Compound, Symmetry, System, Theory, Remark, Result, experiment
unsupported 6-cation-layer slab model of the rutile (P42/mnm) GeO2 (101) surface, -, "clean slab with optimized in-plane lattice vectors, areas as cleaved", one-shot HSE06 on r2SCAN+rVV10 orbitals and geometries, not checked against measurements, surface energy (mean of both faces) 1.6 J/m²; energy relative to the bulk rutile (P42/mnm) phase 396.9 meV per cation, -
Pt, Fm-3m, "(701) surface, unreconstructed, vicinal to (100)", PBEsol, not checked against measurements, surface energy 2.3 J/m², Pt (Fm-3m): mean surface energy 2.28 J/m² (at the melting point)
nonpolar o-phase (Pbcn) HfO2 (100) film with 6 layers of metal ions and vacuum on both sides, -, "top and bottom surfaces each with 1 O swapped for as many NH per 30 Å², Miller indices of the 4.9 × 5.7 × 5.2 Å cell", r2SCAN+rVV10, not checked against measurements; it may have no barrier to the lower form; only metastable, "surface energy (mean of both faces, relative to the crystal and free NH3 and H2O at 0 K) 3.1 J/m²; energy relative to the bulk monoclinic (P21/c) phase and free NH3 and H2O at 0 K 1064.3 meV per cation; energy change from the bare film (per O replaced by NH, taking up NH3 and giving off H2O, negative if favorable) 1.312 eV; energy above the lowest structure found for this film 40 meV per cation", -
suspended 12-cation-layer-thick TiO2 membrane cut parallel to the (110) plane of anatase (I41/amd), -, after adsorption of 1 HF per 25 Å² on each of the two surfaces, PBEsol on r2SCAN+rVV10 geometries, not checked against measurements, "surface energy (mean of both faces, relative to the crystal and free HF at 0 K) 0.0 J/m²; energy change from the bare film (per HF taken up, negative if favorable) -1.889 eV", -
T-phase (P42/nmc) ZrO2 (001) film with 4 layers of metal ions and vacuum on both sides, -, "2 adsorbed H2O per face per 26 Å² surface unit cell, indices based on a 3.6 × 3.6 × 5.2 Å unit cell", r2SCAN+rVV10, this method missed its lab check; it may have no barrier to the lower form; only metastable, "surface energy (mean of both faces, relative to the crystal and free H2O at 0 K) 0.1 J/m²; energy change from the bare film (per H2O taken up, negative if favorable) -1.263 eV", -
a free-standing (-201) film of 6 cation layers cut from β (C2/m) Ga2O3, -, "indexed on a 12.2 × 3.0 × 5.8 Å cell, 2×1 cell, with 2 × (O added as a peroxide) on each face per 45 Å² cell", r2SCAN+rVV10, not checked against measurements, "surface energy (mean of both faces, relative to the crystal and free O2 at 0 K) 2.4 J/m²; energy relative to the bulk β (C2/m) phase and free O2 at 0 K 569.7 meV per cation; energy change from the bare film (per O added as a peroxide, taking up O2, negative if favorable) 1.611 eV; magnitude of the difference between its faces' vacuum levels 0.00 eV; change in ionisation energy from the bare film (from the bulk band edge, mean of both faces) 1.45 eV", -
"substrate-free Hf0.5Zr0.5O2 film 5 cation layers thick, cut parallel to the (211) plane of the antipolar Pbca crystal", -, "uncapped, strained +3% along both in-plane axes, Hf and Zr each occupying every other cation plane, face indexed on a 10.0 × 5.2 × 5.1 Å lattice", PBEsol on r2SCAN+rVV10 geometries, not checked against measurements; it may have no barrier to the lower form; only metastable, "surface energy (mean of both faces, relative to the equally strained crystal) 1.3 J/m²; energy relative to the bulk monoclinic (P21/c) phase without strain 493.7 meV per cation; magnitude of the difference between its faces' vacuum levels 0.07 eV", -
"isolated (11-20)-oriented La2O3 film with 7 cation layers, taken from the hexagonal P-3m1 structure", -, "indexing cell: 3.9 × 3.9 × 6.1 Å, adsorbates: none", PBEsol on r2SCAN+rVV10 geometries, not checked against measurements, surface energy (mean of both faces) 1.1 J/m²; energy relative to the bulk hexagonal (P-3m1) phase 395.7 meV per cation; magnitude of the difference between its faces' vacuum levels 0.01 eV, -